DFT results

AgMg(110) bonded to C-terminated Ti3AlC(111)
functional: r2SCAN+rVV10
ideal work of separation: 3.00 J m⁻²
work of adhesion (capped at twice the metal surface energy): 2.18 J m⁻²
contact angle: 0 degrees
interface distance d_int: 1.36 angstrom

ScAl3N4(010) [Cm] [wurtzite (11-20)] with a Rh2O3(100) [Pbcn] overlayer
functional: r2SCAN+rVV10 with HSE06 band edges
VBM of Rh2O3 relative to ScAl3N4: 0.731 eV
CBM of Rh2O3 relative to ScAl3N4: -1.75 eV

WSe2(0001) [P63/mmc] with a SrIn2O4(100) [Pnma] overlayer
functional: r2SCAN+rVV10 with HSE06 band edges
VBM of SrIn2O4 relative to WSe2: -1.60 eV
CBM of SrIn2O4 relative to WSe2: 0.469 eV

GaAs(100) [F-43m] with a TiPtGe(100) [F-43m] overlayer, fit 2
functional: r2SCAN+rVV10 with HSE06 band edges
VBM of TiPtGe relative to GaAs: 0.148 eV
CBM of TiPtGe relative to GaAs: 0.347 eV

Ag2BaGeS4(001) [I-42m]/SnO2(100) [P42/mnm]
functional: r2SCAN+rVV10
ideal work of separation: 0.732 J m⁻²
shortest nearest-neighbor distance across the interface: 2.42 angstrom
interface dipole Δ: -0.800 eV

Cu3NbS4(100) [P-43m] with an AlP(100) [F-43m] overlayer, fit 2
functional: r2SCAN+rVV10 with HSE06 band edges
VBM of AlP relative to Cu3NbS4: 1.32 eV
CBM of AlP relative to Cu3NbS4: 1.01 eV

bilayer with WSe2 on top of In2Se3-tet
functional: r2SCAN+rVV10
interlayer binding energy per unit area: 14.6 meV/Å^2
vertical distance between the layers: 3.51 angstrom
interface dipole Δ: -0.0204 eV

Mo(110) bonded to KCl(001)
functional: r2SCAN+rVV10 with HSE06 band edges
electron Schottky barrier: 2.23 eV